Crystal  Space group  Method  Frequency of the lowest Γ-point optical mode (negative values denote imaginary frequencies) [1/cm]
tetragonal MoTa4  I4/m  EAM (force field)  102.6
orthorhombic In3Zr2Sc  Cmmm  DFT (PBEsol)  107.0
Ta4VGe3  I4/mcm  DFT (PBEsol)  74.72
In5P4Sb  Imm2  DFT (PBEsol)  40.01
tetragonal GaPtBa  P4/nmm  DFT (PBEsol)  53.53